Simulation summary

According to DFT-PBE, HfZrV2O8 in C222, No. 21 has a formation energy from the elements of -2.86 eV/atom.